Compound; Symmetry; System; Method; Remark; Energy of substitution [eV]
CuPS; Pnma, No. 62; Te_{P} center, 1 in 8; MS1; doubtful: it includes the strain energy of another functional's geometry; 1.50
Zn3CuPt; C2/c, No. 15; Cd_{Cu} center, 1 in 6; hybrid DFT (HSE06); -; 0.43
GaPt3Ba3; P-1, No. 2; Sr_{Ba} center (next to 2 Ga and 6 Pt), 1 in 12; hybrid DFT (HSE06); -; -0.06
Sn2InNi3; P6/mmm, No. 191; Ga_{In} center, 1 in 6; optB86b-vdW; doubtful: it includes the strain energy of another functional's geometry; -0.06
Sn2Fe; I4/mcm, No. 140; Re_{Fe} center, 1 in 8; PET-OMat-S (machine-learned potential); not the ground state; 0.65
InGaAlAs3; P3m1; Se substituting for As (next to 1 Al and 3 Ga), 1 in 12; revTPSS; -; 0.20
Ta2CuO6; Immm, No. 71; Li_{Cu} center (site 2 of 2), 1 in 4; hybrid DFT (HSE06); doubtful: it includes the strain energy of another functional's geometry; -1.09
Co3Si; P6_3/mmc, No. 194; As_{Co} center, 1 in 18; hybrid DFT (HSE06); -; -0.45
hexagonal GaTe; -; Au substituting for Te, 1 in 16; r²SCAN+D3(BJ); -; 1.90
ScLiI4; C2/m, No. 12; S_{I} center (next to 1 Li and 2 Sc), 1 in 24; rVV10; -; 1.09
HfSnS4; C2/m; As substituting for S (next to 2 Hf and 1 Sn), 1 in 24; r²SCAN+rVV10; -; 2.81
AlAgPdHf; F-43m, No. 216; Ge_{Al} center, 1 in 8; DFT (PBEsol); -; 0.63
GaCo2Zr5; I4/mcm, No. 140; Sn_{Ga} center, 1 in 4; MS-PBEl; -; -0.13
Al5InP4Sb2; P3m1, No. 156; Se_{Sb} center (next to 1 Al and 3 In), 1 in 6; PET-MAD-S 1.6 (machine-learned potential); -; -1.20
MoNi2Si3; Pmc21; V substituting for Mo, 1 in 4; DFT (PBEsol); -; 0.13
NbSe2; P6_3/mmc, No. 194; Co_{Nb} center (site 2 of 2), 1 in 12; MACE-MPA-0 (machine-learned potential); doubtful: it includes the strain energy of another functional's geometry; 2.38
PdNa2O3; C2/m, No. 12; Li_{Na} center (site 2 of 3), 1 in 12; hybrid DFT (HSE06); doubtful: it includes the strain energy of another functional's geometry; -0.96
Cu2SrO2; I4_1/amd, No. 141; Se_{O} center, 1 in 20; DFT (PBEsol); -; 2.41
In2Si2O7; C2/m; Ti substituting for In, 1 in 8; hybrid DFT (HSE06); -; -3.49
cubic ZrN; -; Pd_{Zr} center, 1 in 16; hybrid DFT (HSE06); doubtful; 4.50
AlGaS2Se; Cm, No. 8; Si_{Al} center, 1 in 6; hybrid DFT (HSE06); -; 3.20
La5Y3S8; R-3m; Ba substituting for La (site 1 of 3), 1 in 10; vdW-DF3-opt2; -; 0.82
A-site-ordered spinel Cr4InCuS8; -; P_{S} center (next to 3 Cr and 1 In), 1 in 16; MACE-MPA-0 (machine-learned potential); -; 1.33
wurtzite CdS; -; Sn_{Cd} center, 1 in 24; hybrid DFT (HSE06); -; 1.63
SnMgF6; R-3, No. 148; Bi_{Sn} center, 1 in 4; hybrid DFT (HSE06); -; 3.41
In3Ga2P4As; Cm; Sn substituting for Ga (site 2 of 2), 1 in 6; BEEF-vdW; doubtful: it includes the strain energy of another functional's geometry; 1.05
Ca7Sr; Fm-3m, No. 225; Zr_{Sr} center, 1 in 4; MACE-MPA-0 (machine-learned potential); -; 1.52
15R-ZnS; -; Ag_{Zn} center (site 4 of 5), 1 in 15; hybrid DFT (HSE06); doubtful: it includes the strain energy of another functional's geometry; 2.97
Al3Cu2; P-3m1, No. 164; Sc_{Cu} center, 1 in 18; DFT (r2SCAN); -; 2.17
PbO; I4/m, No. 87; Bi_{Pb} center, 1 in 12; vdW-DF3-opt2; -; 0.72
Ga8PAs5Sb2; Pmm2, No. 25; Ge_{As} center (site 2 of 3), 1 in 10; MS2; doubtful: it includes the strain energy of another functional's geometry; 1.16
Zn3SSeTe; Imm2, No. 44; P_{Se} center, 1 in 5; MACE-MPA-0 (machine-learned potential); -; 1.05